DFT results

Crystal; Space group; Case; Theory; Result
B2NP; R3m; (11-20) surface, 8.7 Å film; SevenNet-l3i5 (machine-learned potential); surface energy 0.0 J/m2
MgZn5S4Te2; P3m1, trigonal; N_S (site 1 of 4), 8.33% N doping; PBEsol; "lattice constant a 3.898 Å; lattice constant c 19.95 Å; mean distance from the doped site to its 4 nearest neighbours 1.967 Å; change in volume per atom -3.075 %"